| compound | space group | system | method | remark | emission linewidth at 0 K for electron capture by the +1 charge state [eV] | photoluminescence linewidth at 0 K for recombination of a valence-band hole with the defect in charge state 0 [eV] |
|---|---|---|---|---|---|---|
| alpha-quartz SiO₂ | P3₂21 | (S_O + V_O) complex, net spin 1 μB at charge +1 and 0 μB at charge 0, in a metastable form at charge +1 | DD-r2SCAN | one charge is never the lowest (negative U); such values missed their lab check | 0.65 | 0.64 |